DFT results

| compound | space group | method | maximum ρλ over the transport axes [×10⁻¹⁶ Ω m²] |
|---|---|---|---|
| Hf$_2$TiNi$_2$Pd$_2$As$_4$ | Pm | r²SCAN | 338 |
| Y$_2$PtAu$_3$Al$_4$ | P$\bar{4}$m2 | r²SCAN | 22.2 |